r²SCAN+D3(BJ) predicts that O in P42/mnm (at 1.5 GPa) has a largest spin moment on one atom of 0.658 μB.
r²SCAN-L predicts that CrGeF6 in P-1 (lattice fixed to that of CuGeF6) has a largest spin moment on one atom of 3.680 μB.